DFT results

Compound; Space group; Case; Functional; Result; experimental value
ordered Zr₀.₇₅Ti₀.₂₅O₂; Amm2, No. 38; -; r2SCAN; "lattice constant a 3.559 Å; b 7.084 Å; unit cell dimension c 10.46 Å; theoretical density 5.662 g/cc; mean nearest-neighbour (NN) spacing 2.007 Å"; -
RbCoRhF₆; Imma, No. 74; -; PBE+U; "lattice constant a 7.367 Å; b 7.429 Å; unit cell dimension c 10.55 Å"; -
Ga₃PAs₂; P3m1, No. 156; -1% uniaxial strain along [1-100]; PBEsol; "lattice constant a 3.909 Å; unit cell dimension c 19.50 Å; theoretical density 4.986 g/cc; mean nearest-neighbour (NN) spacing 2.394 Å; shortest center-to-vertex distance in the Ga coordination polyhedron 2.365 Å; longest Ga–X distance (X = first-shell neighbor) 2.458 Å"; -
La₂ScIn₉; P3̄m1, No. 164; +3% biaxial strain in the (0001) plane; PBEsol; "lattice constant a 6.749 Å; unit cell dimension c 7.818 Å; theoretical density 7.303 g/cc; mean nearest-neighbour (NN) spacing 3.185 Å; shortest center-to-vertex distance in the In coordination polyhedron 3.143 Å; longest In–X distance (X = first-shell neighbor) 3.480 Å"; -
K₄CoSb₂; C222₁, No. 20; -; PBE; "lattice constant a 5.927 Å; b 10.79 Å; unit cell dimension c 17.18 Å"; -
B2 NiAl; -; -1% uniaxial strain along [111]; PBE; "lattice constant a 2.886 Å; theoretical density 5.918 g/cc; mean nearest-neighbour (NN) spacing 2.479 Å; shortest center-to-vertex distance in the Al coordination polyhedron 2.479 Å; longest Al–X distance (X = first-shell neighbor) 2.506 Å; average transverse strain 0.198 %"; "unstrained NiAl (B2, Pm-3m): a = 2.88 Å (kappa-iii precipitate in cast nickel-aluminium bronze); unstrained NiAl (Pm-3m): density = 5.88 g/cm³"
La₂NiSiS₆; P4/mmm, No. 123; at 5 GPa; PBEsol; "lattice constant a 4.465 Å; unit cell dimension c 8.888 Å; theoretical density 5.220 g/cc; mean nearest-neighbour (NN) spacing 2.394 Å"; -
ordered Nb₄NiSn₀.₅Si₀.₅; P422, No. 89; +2.25% biaxial strain in the (110) plane; PBEsol; "lattice constant a 6.265 Å; unit cell dimension c 5.164 Å; theoretical density 8.259 g/cc; mean nearest-neighbour (NN) spacing 2.575 Å; shortest center-to-vertex distance in the Sn coordination polyhedron 2.582 Å; longest Sn–X distance (X = first-shell neighbor) 2.848 Å"; -
Cu₂PbPAs; P4mm, No. 99; -; PBE; "lattice constant a 3.800 Å; unit cell dimension c 7.420 Å; theoretical density 6.823 g/cc; mean nearest-neighbour (NN) spacing 2.542 Å"; -
face-centered cubic Li; -; -; PBEsol; "lattice constant a 4.312 Å; theoretical density 0.575 g/cc; mean nearest-neighbour (NN) spacing 3.049 Å"; a = 4.388 Å (γ, fcc, cold worked, below -201 C), density = 0.5445 g/cm³ (ccp, 78 K)
VNbO₄; Cmmm, No. 65; +1.2% uniaxial strain along [100]; PBEsol; "lattice constant a 6.647 Å; b 6.666 Å; unit cell dimension c 2.938 Å; theoretical density 5.303 g/cc; mean nearest-neighbour (NN) spacing 1.976 Å; shortest center-to-vertex distance in the Nb coordination polyhedron 2.003 Å"; -
ordered Mn₃In₀.₅Ga₀.₅C; P4/mmm, No. 123; -3% biaxial strain in the (001) plane; PBE; "lattice constant a 3.745 Å; unit cell dimension c 8.000 Å; theoretical density 7.965 g/cc; mean nearest-neighbour (NN) spacing 2.054 Å; shortest center-to-vertex distance in the Mn coordination polyhedron 1.878 Å; longest Mn–X distance (X = first-shell neighbor) 2.012 Å"; -
Ce2YScO6; P3m1; at 2 GPa; PBEsol; "lattice constant a 3.669 Å; unit cell dimension c 11.42 Å; theoretical density 6.362 g/cc; mean nearest-neighbour (NN) spacing 2.224 Å; shortest center-to-vertex distance in the O coordination polyhedron 2.016 Å; longest O–X distance (X = first-shell neighbor) 3.015 Å"; -
MgZn7O8; Pm; -; PBE; "lattice constant a 5.278 Å; b 3.286 Å; unit cell dimension c 11.36 Å; theoretical density 5.143 g/cc; mean nearest-neighbour (NN) spacing 1.995 Å; lattice parameter β (conventional cell) 90.00 degrees"; -
HfZrTiSiO₈; P2, No. 3; -2% biaxial strain in the (100) plane; r2SCAN; "lattice constant a 5.451 Å; b 5.309 Å; unit cell dimension c 5.457 Å; theoretical density 5.595 g/cc; mean nearest-neighbour (NN) spacing 1.870 Å; shortest center-to-vertex distance in the O coordination polyhedron 1.788 Å"; -
SrCo₂Si₂O₇; Pmn2₁, No. 31; -; PBE+U; "lattice constant a 13.14 Å; b 5.031 Å; unit cell dimension c 4.978 Å"; -
Hf3TiO8; Pmm2; -; LDA; "lattice constant a 3.483 Å; b 6.980 Å; unit cell dimension c 5.072 Å; theoretical density 9.579 g/cc; mean nearest-neighbour (NN) spacing 1.987 Å"; -
Li₃Ni₄SbO₈; C2/m, No. 12; -; PBE+U; "lattice constant a 10.26 Å; b 6.057 Å; unit cell dimension c 6.055 Å; lattice parameter β (conventional cell) 125.6 degrees"; -
YSc₂InN₄; I4/mmm, No. 139; -0.8% uniaxial strain along [110]; PBE; "lattice constant a 4.670 Å; unit cell dimension c 9.322 Å; theoretical density 5.712 g/cc; mean nearest-neighbour (NN) spacing 2.330 Å; shortest center-to-vertex distance in the Y coordination polyhedron 2.328 Å; longest Y–X distance (X = first-shell neighbor) 2.335 Å"; -
Y₃InN₄; R3̄m, No. 166; -2.4% uniaxial strain along [0001]; r2SCAN; "lattice constant a 3.461 Å; unit cell dimension c 32.26 Å; theoretical density 6.516 g/cc; mean nearest-neighbour (NN) spacing 2.401 Å; shortest center-to-vertex distance in the Y coordination polyhedron 2.388 Å; longest Y–X distance (X = first-shell neighbor) 2.435 Å"; -
Tb3Ni5Ga; Imma; -; PBE; "lattice constant a 6.891 Å; b 12.29 Å; unit cell dimension c 7.171 Å"; -
Sr₃LaTaAl₃O₁₂; Amm2, No. 38; +0.8% uniaxial strain along [100]; PBEsol; "lattice constant a 3.910 Å; b 10.81 Å; unit cell dimension c 10.84 Å; theoretical density 6.201 g/cc; mean nearest-neighbour (NN) spacing 2.042 Å; shortest center-to-vertex distance in the O coordination polyhedron 1.875 Å"; -
LaLuO₃; P3m1, No. 156; -; PBE; "lattice constant a 3.786 Å; unit cell dimension c 17.96 Å; theoretical density 8.084 g/cc; mean nearest-neighbour (NN) spacing 2.331 Å"; -
Lu6AuCd; Pm-3; at 4 GPa; PBE; "lattice constant a 5.788 Å; theoretical density 11.64 g/cc; mean nearest-neighbour (NN) spacing 2.963 Å; shortest center-to-vertex distance in the Lu coordination polyhedron 2.872 Å; longest Lu–X distance (X = first-shell neighbor) 3.544 Å; volume change -6.267 %"; -
Y3Sc2GaN6; P3m1; -; PBEsol; "lattice constant a 3.293 Å; unit cell dimension c 15.87 Å; theoretical density 5.685 g/cc; mean nearest-neighbour (NN) spacing 2.300 Å; shortest center-to-vertex distance in the N coordination polyhedron 2.214 Å; longest N–X distance (X = first-shell neighbor) 2.391 Å"; -
ordered Sn₀.₂Si₀.₈C; R3m, No. 160; +1% biaxial strain in the (0001) plane; PBE; "lattice constant a 3.225 Å; unit cell dimension c 39.34 Å; theoretical density 4.092 g/cc; mean nearest-neighbour (NN) spacing 1.916 Å; shortest center-to-vertex distance in the Si coordination polyhedron 1.854 Å; longest Si–X distance (X = first-shell neighbor) 1.962 Å"; -
ZrN; P63/mmc; -1.5% biaxial strain in the (11-20) plane; r2SCAN; "lattice constant a 3.158 Å; unit cell dimension c 5.406 Å; theoretical density 7.399 g/cc; mean nearest-neighbour (NN) spacing 2.258 Å; shortest center-to-vertex distance in the Zr coordination polyhedron 2.258 Å; longest Zr–X distance (X = first-shell neighbor) 2.288 Å"; unstrained ZrN (rock-salt (B1), Fm-3m): density = 7.34 g/cm³ (theoretical density from lattice constant)
Ge₂VSbTe₅; P3m1, No. 156; -; rev-vdW-DF2; "lattice constant a 4.160 Å; unit cell dimension c 16.67 Å; theoretical density 6.356 g/cc; mean nearest-neighbour (NN) spacing 2.876 Å"; -
Ge₃Si₁₁; Imm2, No. 44; at 1.5 GPa; PBEsol; "lattice constant a 3.855 Å; b 3.855 Å; unit cell dimension c 38.10 Å; theoretical density 3.090 g/cc; mean nearest-neighbour (NN) spacing 2.354 Å; shortest center-to-vertex distance in the Ge coordination polyhedron 2.374 Å"; -
TaMo₃S₈; Imm2, No. 44; -; PBE+D3(BJ); "lattice constant a 3.191 Å; b 23.89 Å; unit cell dimension c 5.530 Å; theoretical density 5.713 g/cc; mean nearest-neighbour (NN) spacing 2.410 Å; shortest center-to-vertex distance in the S coordination polyhedron 2.407 Å"; -
TmFeBi₃; Pbcm, No. 57; -; PBE; "lattice constant a 12.63 Å; b 6.468 Å; unit cell dimension c 6.266 Å"; -
CoPt₂Si₆; I4/mmm, No. 139; -; PBEsol; "lattice constant a 3.890 Å; unit cell dimension c 17.55 Å; theoretical density 7.723 g/cc; mean nearest-neighbour (NN) spacing 2.400 Å; shortest center-to-vertex distance in the Co coordination polyhedron 2.333 Å; longest Co–X distance (X = first-shell neighbor) 2.333 Å"; -